When a surface Ag atom (bonded to 9 Ag; level with the surface's top heavy atom; one of 16 alike) of pristine Ag(111) is calculated with r2SCAN on r2SCAN+rVV10 geometries, the Bader charge of Ag (ground state) is -0.03 e and the Bader charge of Ag (with the core hole, counting its charge) is 0.37 e.
We ran PBEsol on RhGe (Pnma) (after r2SCAN structural relaxation, unit cell with b < a < c) and found that its mean Fermi velocity is 4.50 ×10⁵ m/s.
When CH₃NH₂(a) → CH₂NH₂(a) + H(a) on the Ru(101̄1) facet is calculated with harmonic transition-state theory on r2SCAN+rVV10//rev-vdW-DF2 (remark: the same calculation in rev-vdW-DF2 missed its lab check on barriers), the log10 of the forward rate constant in s⁻¹ (200 °C) is 7.4, the log10 of the forward rate constant in s⁻¹ (300 °C) is 8.2, the log10 of the forward rate constant in s⁻¹ (400 °C) is 8.8, the log10 of the backward rate constant in s⁻¹ (300 °C, per site at unit coverages) is 3.3 and the log10 of the reaction probability per collision from the gas (300 °C) is 0.0.
We ran r2SCAN+rVV10//rev-vdW-DF2 on the surface dissociation step CH₃N(CH₃)CH₂CHN(CH₃)CH₃* + * → CH₃N(CH₃)CH₂CN(CH₃)CH₃* + H* on Al/Ni-terminated NiAl(110) (remark: not checked against measurements) and found that its reaction energy (each species adsorbed separately) is 0.17 eV.
We ran r2SCAN-D4//ωB97X-D3(BJ) on gaseous CF2Cl (name: chlorodifluoromethyl radical) (remark: not checked against measurements) and found that its vertical ionization energy is 10.01 eV, its vertical electron affinity is 0.34 eV and its anion vertical detachment energy is 3.30 eV.
When Re_Hf in monoclinic HfO₂ (net spin moment: 2 μB for charge -1, 3 μB for charge -2) is calculated with HISS (remark: one charge is never the lowest (negative U); the spin is unsure; this method missed its lab check), the transition level above valence band (-1/-2) is 6.01 eV and the transition level below conduction band (-1/-2) is 0.56 eV.
When LuCuSn (P63/mmc) (r2SCAN structure) is calculated with HSE06, the mean Fermi velocity is 7.55 ×10⁵ m/s.
When indium-doped wurtzite Al₀.₇₅Sc₀.₂₅N (8.33% of cation sites) (0 GPa, Al₃₂Sc₁₂In₄N₄₈ quasirandom supercell, single configuration, one polar domain) is calculated with LDA (remark: the same calculation in r2SCAN+rVV10 missed its lab check), the piezoelectric constant d33 is 16.5 pm/V, the piezoelectric constant d31 is -6.3 pm/V, the piezoelectric constant d15 is -3.5 pm/V and the piezoelectric constant d33,f of a clamped film (along c) is 9.45 pm/V.
When a free-standing (-111) film of 6 cation layers cut from monoclinic (P21/c) HfO2 (bare, doped with 1 La for Hf and 1 F for O per 44 Å² cell, dopants in the second cation layer) is calculated with r2SCAN+rVV10 (remark: not checked against measurements; the k-mesh can miss a band edge), the ionisation energy (face near the dopants) is 7.03 eV, the ionisation energy (far face) is 6.56 eV, the electron affinity (face near the dopants) is 3.09 eV, the electron affinity (far face) is 2.61 eV and the calculated band gap (counting any surface states) is 3.95 eV.
We ran r2SCAN+rVV10//rev-vdW-DF2 on AlCl₂(a) → AlCl(a) + Cl(a) on the Co(0001) facet (remark: the same calculation in rev-vdW-DF2 missed its lab check; the top lies below the separated reactants or products) and found that its activation barrier from the adsorbed reactant is -0.01 eV.
When F trapped at a vacancy of Rh in RhAl (Pm-3m) is calculated with r2SCAN (remark: not checked against measurements), the log10 of the vacancies per host atom needed to trap half of the F (100 °C) is -38.6, the log10 of the vacancies per host atom needed to trap half of the F (400 °C) is -22.0 and the log10 of the vacancies per host atom needed to trap half of the F (800 °C) is -14.4.
We ran r2SCAN+rVV10 on the etch step HBr(g) → Br (on 4 Nb) + H (on 3 Nb) (HBr breaking its H-Br bond) on bare Nb(110) surface (periodic surface cell, 1.23 nm² in area) (remark: not checked against measurements) and found that its reaction energy (from the separated reactants to the product) is -4.07 eV.
We ran r2SCAN on an O atom (bonded to 1 Ga and 2 Zn; to 1 In, 1 Ga and 2 Zn without the defect; 2.65 Å from the defect) at interstitial H (charge -1; as a hydroxyl; nearest metals Zn at 2.4 Å, Zn at 2.4 Å, Zn at 2.6 Å, Zn at 2.7 Å and In at 2.7 Å) in amorphous oxide with a metal composition of In:Ga:Zn = 1:3:6 (remark: such values missed their lab check; a learned potential made the glass; it may ionize in a larger cell; metals trap two of the electrons, and in HSE06 such forms are almost never as stable as charge +1) and found that its quadrupole coupling C_Q of ¹⁷O is 3.09 MHz and its field-gradient asymmetry η is 0.12.
We ran optB88-vdW//rev-vdW-DF2 on breakdown of SiH₃CH₃ already adsorbed on Si/Ti-terminated Ti₅Si₃(0001) into CH₃* and SiH₃* (remark: the same calculation in rev-vdW-DF2 missed its lab check; the program warned about an electronic state; it probably has a faster way to split) and found that its activation barrier from the adsorbed reactant is 1.12 eV and its energy of the transition state relative to the gas-phase reactant is -1.25 eV.
We ran r2SCAN on a Zn atom (neighbours O at 1.87, 1.91 and 2.06 Å; nearest metal Ga at 2.66 Å; 1.68 Å from the defect) at an O vacancy holding one H (charge 0; as H on metal; the missing O was bonded to 1 Ga and 3 Zn; nearest metals Zn at 1.7 Å, Ga at 1.8 Å, Zn at 2.0 Å, In at 3.2 Å and Ga at 3.5 Å) in amorphous In-Ga-Zn oxide (In:Ga:Zn = 3:2:1) (remark: not checked against measurements; a learned potential made the glass; the isotropic part lacks core polarization; this form is never the stable one in HSE06) and found that its isotropic ⁶⁷Zn hyperfine coupling is 146 MHz, its principal ⁶⁷Zn hyperfine value (smallest in size) is 132 MHz, its principal ⁶⁷Zn hyperfine value (middle in size) is 139 MHz and its principal ⁶⁷Zn hyperfine value (largest in size) is 167 MHz.
When an O vacancy in an orthorhombic-phase Hf₀.₅Zr₀.₅O₂ stack with TiN(111) top and bottom electrodes and an additional 5.6 O atoms/nm² (in orthorhombic Hf₀.₅Zr₀.₅O₂, 7.1 Å from the outermost electrode plane at interface 1, site coordinated by 2 Hf and 1 Zr, 6.3×10¹³ cm⁻²) is calculated with LAK (remark: one site in one model; not checked against measurements), the formation energy at the electrode's Fermi level (against O2 molecules) is 6.18 eV, the scavenging energy to move this site's O into the electrode (negative if favourable) (between the electrode's inner atoms) is 7.65 eV, the scavenging energy to move this site's O into the electrode (negative if favourable) (in a vacancy of N that the electrode already has) is 1.34 eV and the energy to move this site's O to the nearer interface (negative if favourable) is 1.64 eV.
We ran r2SCAN-D4//ωB97X-D3(BJ) on the gas-phase addition MoOCl3 + HCl → Mo(OH)Cl4 (remark: not checked against measurements) and found that its reaction enthalpy at 298 K is -8.5 kJ/mol.
When a shorted capacitor of polar (Pca21) Hf0.5Zr0.5O2 (001) between Mo(110) electrodes (8 cation planes thick, ordered alloy, at -2% biaxial strain, bcc Mo strained to fit the film, abrupt single-domain model, polarization counted from cubic fluorite) is calculated with RPBE on r2SCAN+rVV10 geometries (remark: the same calculation in r2SCAN+rVV10 missed its lab check; includes any change in the interface's bonding), the change in the electron barrier on polarization switching (pointing away from the electrode minus toward it) is -0.07 eV.
When the gas-phase reaction Rh(C5Me5)(CO)2 + H2 → RhH(CO)2 + C5Me5H is calculated with ωB97M-V//PBE0-D3(BJ) (remark: not checked against measurements), the reaction enthalpy at 298 K is 172.9 kJ/mol, the Gibbs energy of reaction at 298 K and 1 bar is 149 kJ/mol, the Gibbs energy of reaction at 500 K and 1 bar is 133 kJ/mol and the Gibbs energy of reaction at 700 K and 1 bar is 117 kJ/mol.
When the Hf_Ir defect 0.8 Å beneath the Si-terminated (011) surface of IrSi (indices refer to a cell with b < a < c) is calculated with r2SCAN+rVV10 on rescaled rev-vdW-DF2 geometries (remark: the same calculation in rev-vdW-DF2 missed its lab check on pure metals), the substitution energy (Hf taken from solid Hf, Ir returned to solid Ir) is 0.24 eV.
We ran LDA on r2SCAN+rVV10 geometries on (0001)-oriented wurtzite GaN between shorted (111)-oriented rhodium electrodes (8-cation-layer film, fcc Rh electrodes strained to the film's lattice, monodomain, sharp interfaces) (remark: the same calculation in r2SCAN+rVV10 missed its lab check; includes any change in the interface's bonding) and found that its change in the electron barrier on polarization switching (pointing away from the electrode minus toward it) is -0.17 eV.
We ran r2SCAN+rVV10 on interstitial Ta in ZnTe (F-43m) and found that its distance from the Ta atom to its nearest neighbour, Zn (charge +2) is 2.81 Å, its distance from the Ta atom to its nearest neighbour, Zn (charge +1) is 2.65 Å, its distance from the Ta atom to its nearest neighbour, Zn (charge 0) is 2.62 Å and its distance from the Ta atom to its nearest neighbour, Zn (charge -1) is 2.64 Å.
When an In atom (bonded to 6 O at 2.12 to 2.35 Å) in amorphous oxide with a metal composition of In:Ga:Zn = 3:1:2 (quenched structure 3, no defects) is calculated with LAK on r2SCAN geometries (remark: such values missed their lab check, which had only other elements; a learned potential made the glass), the quadrupole coupling C_Q of ¹¹⁵In is -149 MHz.
We ran HSE06-D3(BJ)//r2SCAN+rVV10 on the reaction Ru(tmm)(CO)3 → Ru(tmm)(CO)2* + CO (Ru(tmm)(CO)3 = tricarbonyl(trimethylenemethane)ruthenium) at a full inhibitor layer of bis(dimethylamino)dimethylsilane (bound by SiMe2(NMe2)2 + H* → SiC4H12N* + C2H7N; 2.3 per nm²) on hydroxylated monoclinic ZrO₂(1̄11) facet bearing 4.5 bridging OH groups per square nanometer (1.33 nm² of surface per supercell) (remark: not checked against measurements; from a constrained structure, not a true saddle; the reference layer relaxed to a lower form) and found that its transition-state energy (relative to the separated reactants) is 5.65 eV, its activation barrier (from the adsorbed state) is 6.07 eV and its shift of the transition-state energy by the inhibitor (inhibited less uninhibited surface, each at its best site) is 4.94 eV.
We ran LAK with a full core hole on r2SCAN geometries on an O atom (neighbours Ga at 1.80 Å (which has 4 O), Ga at 1.98 Å (5 O), In at 2.15 Å (6 O)) in InGaZnO₄ with an amorphous structure (quenched, defect-free, sample ID 6, 1 eV broadening applied, energy calibrant: measured ZnO peak) (remark: not checked against measurements; a learned potential made the glass) and found that its peak cross-section of the O K-edge absorption (1st of 4 peaks) is 0.93 Mb, its peak cross-section of the O K-edge absorption (2nd of 4 peaks) is 0.78 Mb, its peak cross-section of the O K-edge absorption (3rd of 4 peaks) is 0.69 Mb and its peak cross-section of the O K-edge absorption (4th of 4 peaks) is 0.42 Mb.
When Cl on C's site in C (Fd-3m) (charge -2, spin 1/2, about Cs symmetry, nucleus: C with 4 C at 1.53 to 1.54 Å, 3.73 Å from the atom with the most spin, mean of 2 alike) is calculated with HSE06, the principal ¹³C hyperfine value (smallest in size) is 15.9 MHz, the principal ¹³C hyperfine value (middle in size) is 16.0 MHz, the principal ¹³C hyperfine value (largest in size) is 19.3 MHz and the core-polarization part of the isotropic ¹³C hyperfine coupling is -0.61 MHz.
We ran ωB97X-D3(BJ) on the transition state of the gas-phase reaction Zr(N(CH3)2)4 + cyclo[NHSiH2NHSiH2] → Zr(cyclo[NSiH2NHSiH2])(N(CH3)2)3 + HN(CH3)2 (singlet path; second reactant: a molecular model of a silazane ring of two Si; surface modeled: silicon nitride) and found that its H-N distance (forming bond) is 1.39 Å and its H-N Mayer bond order (forming bond) is 0.35.
When the gas-phase ligand exchange NbI5 + AlH(CH3)2 → NbHI4 + Al(CH3)2I is calculated with PW6B95-D3(BJ)//ωB97X-D3(BJ) (remark: not checked against measurements), the reaction enthalpy at 298 K is -68.0 kJ/mol.
We ran r2SCAN+rVV10 on reconstructed bare β-Si₃N₄(0001) after substitution of F for N (1.3 N sites per nm², 3 F per site) (periodic surface cell, 1.50 nm² in area) (remark: a rebuilt layer, which a real surface needn't reach; from a provisional projection) and found that its mean ICOHP of the intact back bonds to N before the modification (surface Si bonded to 1 F of the added atoms) is -7.63 eV and its mean ICOHP of the intact back bonds to N after the modification (surface Si bonded to 1 F of the added atoms) is -8.10 eV.
When gaseous YCl3(OH2) (name: aquatrichloroyttrium) is calculated with binary-encounter-Bethe (BEB) theory on Hartree-Fock orbitals with an ωB97M-V threshold (remark: not checked against measurements; Hartree-Fock's electronic state may differ from DFT's), the total electron-impact ionization cross section at 100 eV is 14.9 Å², the total electron-impact ionization cross section at 200 eV is 11.7 Å², the total electron-impact ionization cross section at 500 eV is 6.80 Å² and the total electron-impact ionization cross section at 1000 eV is 4.11 Å².
We ran rev-vdW-DF2 on CH₂NH₂(ads) → CH₂(ads) + NH₂(ads) on γ-TiAl(110) with Al termination (remark: this method missed its lab check) and found that its activation barrier from the adsorbed reactant is 0.80 eV.
When an isolated slab with 8 metal-atom layers built from bulk P42/nmc Hf₀.₅Zr₀.₅O₂ in the (112) orientation (top and bottom each with 2 replacement(s) of one O by 2 F per 37 Å² cell, alternating atomic layers of Hf and Zr, (hkl) in the 3.6 × 3.6 × 5.2 Å setting) is calculated with one-shot HSE06 on r2SCAN+rVV10 orbitals and geometries (remark: this method missed its lab check; the k-mesh can miss a band edge), the ionisation energy (from the bulk band edge, mean of both faces) is 10.18 eV.